First-principles data

With MACE-MPA-0+D3(BJ) (machine-learned potential), we obtain for a sheet of Sb2Te3 (space group R-3m) (2 layers) a cleavage energy of 0.5 J/m².